r2SCAN run on Mg2ScCr3S8 (space group R-3m) finished: NN Mg–S separation = 2.42 Å, NN Cr–S separation = 2.43 Å, NN Sc–S separation = 2.55 Å
r2SCAN run on KYbSiS4 (space group P21) finished: electron effective mass along the a axis = 9.6 m_0
r2SCAN+U run on CrPaGe2O8 (space group I-4m2) finished: effective mass of conduction electrons within the a–b plane = 2.5 m_0
r2SCAN run on BaCu(PO4)F (space group P212121) finished: zz component of the Ba electric-field-gradient tensor in its principal axis system = -6.91 ×10²¹ V/m², ηQ(Ba) = 0.58, size of the Ba NMR quadrupolar coupling CQ = 39.4 MHz, position of the highest-frequency peak in the barium NQR spectrum = 20.8 MHz, zz component of the Cu electric-field-gradient tensor in its principal axis system = -18.0 ×10²¹ V/m², ηQ(Cu) = 0.11